First-principles data

tetragonal BaGa3Al(100) surface (space group I4mm), 11.4-Å-thick slab by r2SCAN+SOC -> WF 3.51 eV
tetragonal Zr2TaGe2(101) surface (space group P4/mbm), 9.9-Å-thick slab by DFT-HSE06 -> WF 3.82 eV
Zr2TaSe6, sheet by DFT (LDA) -> WF 5.25 eV
orthorhombic LiLaGe2(001) surface (space group Pnma), 21.5-Å-thick slab by AM05 -> WF 3.04 eV
monoclinic V2Pd5(100) surface (space group C2/c), 12.1-Å-thick slab by HISS (remark: doubtful) -> WF 4.42 eV
trigonal FeCo3Ni8(10-10) surface (space group P-31m), 3.7-Å-thick slab by DFT-r2SCAN -> WF 4.21 eV
hexagonal YCuPb(10-10) surface (space group P63mc), 15.8-Å-thick slab by r2SCAN+rVV10 -> WF 4.45 eV
monoclinic HfTa2Se6 (space group C2/m), 2D sheet, 2-layer by r2SCAN+D3(BJ) -> WF 4.98 eV